Simulation summary

We ran PET-OMat-S (machine-learned potential) on Sc4PdGe8 in Pmm2 (at 5 GPa) and found that its cell volume per atom is 17.6 Å3/atom.
When ordered Ba0.5Sr0.5Au5 in P6/mmm is calculated with PET-OMAD-S (machine-learned potential), the ΔEf is -0.42 eV/atom.